First-principles data

formula	symmetry	case	theory	result	experiment
Cd3Hg2S2Te3	Imm2	-	PET-MAD-S 1.6+D3(BJ) (machine-learned potential)	lowest zone-centre optic mode frequency (negative when imaginary) 20.49 cm^-1	-
Pd3In	Pmmn	-	GGA-PBEsol	lowest zone-centre optic mode frequency (negative when imaginary) 71.16 cm^-1	-
HgZn3S3Se	R3m	-	PET-OMat-S+D3(BJ) (machine-learned potential)	lowest zone-centre optic mode frequency (negative when imaginary) 42.26 cm^-1; κl,avg (300 K) 3.440 W m-1 K-1; κL perpendicular to c at 300 K 3.383 W m-1 K-1; κL,c(300 K) 3.555 W m-1 K-1; Tr(κL)/3 at 300 K with zero isotopic mass variance 3.545 W m-1 K-1	-
BaZnGe	P63/mmc	+1.6% biaxial strain in the (0001) plane	GGA-PBEsol	lowest zone-centre optic mode frequency (negative when imaginary) 64.12 cm^-1	-
Y2ScPt6Pd3	C2/m	-0.75% biaxial strain in the (010) plane	PET-MAD-S 1.6 (machine-learned potential)	lowest zone-centre optic mode frequency (negative when imaginary) 69.56 cm^-1	-
HfTiNbGa	P4mm	-	HSE06	lowest zone-centre optic mode frequency (negative when imaginary) 126.7 cm^-1	-
L10 NiFe	P4/mmm	-	SevenNet-l3i5 (machine-learned potential)	lowest zone-centre optic mode frequency (negative when imaginary) 186.6 cm^-1	-
AlB3N3P	R3m	-	GGA-PBEsol	lowest zone-centre optic mode frequency (negative when imaginary) 138.6 cm^-1	-
Ta2W3IrAl2	P4mm	-	GGA-PBEsol	lowest zone-centre optic mode frequency (negative when imaginary) 60.59 cm^-1	-
Sr2AuO2Br	R-3m	on the lattice of Ba2AuO2Br	r²SCAN	lowest zone-centre optic mode frequency (negative when imaginary) 41.37 cm^-1; average electronic part of the relative permittivity 3.354; mean long-wavelength refractive index 1.831; signed birefringence (nε − nω) 0.035	-
CaTa2O6	C2/m	-	r²SCAN	lowest zone-centre optic mode frequency (negative when imaginary) 118.0 cm^-1; average electronic part of the relative permittivity 3.711; mean long-wavelength refractive index 1.927	-
SrMoF6	I4/m	-1% uniaxial strain along [110]	MACE-MPA-0 (machine-learned potential)	lowest zone-centre optic mode frequency (negative when imaginary) 16.60 cm^-1	-
AlPSiSe	P3m1	-	MACE-MPA-0+D3(BJ) (machine-learned potential)	lowest zone-centre optic mode frequency (negative when imaginary) 73.50 cm^-1	-
Zn2In2O5	R3m	-	MACE-MPA-0 (machine-learned potential)	lowest zone-centre optic mode frequency (negative when imaginary) 59.28 cm^-1	-
In3Al3Sb2As4	P3m1	-3% biaxial strain in the (11-20) plane	MACE-MPA-0 (machine-learned potential)	lowest zone-centre optic mode frequency (negative when imaginary) 27.27 cm^-1	-
HfTiN2O	I4mm	-1.6% biaxial strain in the (110) plane	GGA-PBEsol	lowest zone-centre optic mode frequency (negative when imaginary) 162.7 cm^-1	-
YAuSTe	R-3m	-	r²SCAN	lowest zone-centre optic mode frequency (negative when imaginary) -48.42 cm^-1	-
Rh5Sn	Cmmm	-	HSE12	lowest zone-centre optic mode frequency (negative when imaginary) 125.5 cm^-1	-
KCl2F	P4/mmm	on the lattice of RbCl2F	GGA-PBEsol	lowest zone-centre optic mode frequency (negative when imaginary) 57.62 cm^-1; average electronic part of the relative permittivity 3.070; mean long-wavelength refractive index 1.752; signed birefringence (nε − nω) 0.858	-
V2GeN	P63/mmc	-	r²SCAN	lowest zone-centre optic mode frequency (negative when imaginary) 107.0 cm^-1	-
bromellite (BeO)	-	+2% biaxial strain in the (10-10) plane, other dimensions held	GGA-PBEsol	lowest zone-centre optic mode frequency (negative when imaginary) 317.4 cm^-1; average electronic part of the relative permittivity 3.138; mean long-wavelength refractive index 1.771	unstrained BeO (hexagonal, P63mc): refractive index = 1.719 (293 K); unstrained BeO (wurtzite, P63mc): electronic permittivity = 3
MgTaRh2	I4/mmm	-	PET-OMat-S (machine-learned potential)	lowest zone-centre optic mode frequency (negative when imaginary) 131.8 cm^-1	-
Cd3SSe2	P3m1	-	Stillinger-Weber (force field)	lowest zone-centre optic mode frequency (negative when imaginary) 37.09 cm^-1	-
V2MoO8	Cmm2	-1% biaxial strain in the (001) plane	r²SCAN	lowest zone-centre optic mode frequency (negative when imaginary) -121.0 cm^-1; average electronic part of the relative permittivity 5.420; mean long-wavelength refractive index 2.328	-
Cd3SnS4	P4/mmm	-	PET-OMAD-S (machine-learned potential)	lowest zone-centre optic mode frequency (negative when imaginary) 41.94 cm^-1	-
TaRu2Ag	I-4m2	-	MACE-MPA-0 (machine-learned potential)	lowest zone-centre optic mode frequency (negative when imaginary) 73.42 cm^-1	-
LaTaO4	I41/a	+3.6% biaxial strain in the (001) plane, other dimensions held	HSE06	lowest zone-centre optic mode frequency (negative when imaginary) 85.31 cm^-1	-
wurtzite-derived Zn2PN3	-	-	r²SCAN	lowest zone-centre optic mode frequency (negative when imaginary) 130.8 cm^-1; average electronic part of the relative permittivity 5.020; mean long-wavelength refractive index 2.241	-
Ba2TlInBr5Cl	P1	on the lattice of Sr2TlInBr5Cl	GGA-PBEsol	lowest zone-centre optic mode frequency (negative when imaginary) 20.60 cm^-1; average electronic part of the relative permittivity 3.853; mean long-wavelength refractive index 1.963	-
CaAgSeCl	R-3m	-	rVV10	lowest zone-centre optic mode frequency (negative when imaginary) 49.89 cm^-1	-
Ba2CN2BrI	Cm	-	r²SCAN	lowest zone-centre optic mode frequency (negative when imaginary) 48.48 cm^-1; average electronic part of the relative permittivity 3.276; mean long-wavelength refractive index 1.810	-
Sr2NiSi3	Pmm2	-	SevenNet-l3i5 (machine-learned potential)	lowest zone-centre optic mode frequency (negative when imaginary) 80.33 cm^-1	-